Y2ZnGa (Amm2)
functional: GGA-PBEsol
remark: without LO-TO splitting
ω$_{max}$(Γ): 201 cm⁻¹

Li$_4$HfPtO$_6$ (C2)
functional: SevenNet-l3i5 (machine-learned potential)
average volume per atom: 9.9 Å^3/atom

Ni$_2$CuAl$_2$ (P3m1)
functional: PET-OMat-S (machine-learned potential)
remark: without LO-TO splitting
ω$_{max}$(Γ): 386 cm⁻¹

CaLa$_2$SiN (P4/mmm)
functional: GGA-PBEsol
C33: 137.1 GPa
C44: 45.93 GPa
Poisson's ratio from the Hill-averaged bulk and shear moduli: 0.239
speed of sound (longitudinal, polycrystalline): 5.223 km/s
shear sound speed (polycrystalline): 3.060 km/s
θ$_D$ from the mean sound velocity: 353.6 K